Computed values

Crystal & Space group & Case & Method & Single-axis r.m.s. vibration amplitude of thorium at 298 K calculated with the PBEsol functional [Å] \\
\hline
Th3LaN4 & Cmmm, orthorhombic & element: Th & PBEsol, harmonic & 0.059 \\